Formula	Case	Method	Remark	tin–nitrogen bond length [angstrom]	d_min(Sn_ads–O_surf) [angstrom]	Longest adsorbate–surface Sn–O bond [angstrom]	z coordinate relative to the highest non-hydrogen atom of the slab without adsorbate [angstrom]
amorphous SiO2 with 4.1 OH per nm²	Sn atom (in C2H6NSn; bonded to N, and to 3 O of the surface) of the adsorbed product of the step O-H* + (O)2Sn(NMe2)2* → (O)3Sn(NMe2)* + HNMe2 (earlier: Sn(NMe2)4 binds at O-H and loses NMe2 as HNMe2, then the grafted group loses NMe2 as HNMe2 to another O-H), coverage 0.69 per nm²	r²SCAN+rVV10	one small patch, and a learned potential made the glass; the surface is metastable, as it has a lower form; the product may have lower forms	1.99	1.98	2.00	-0.1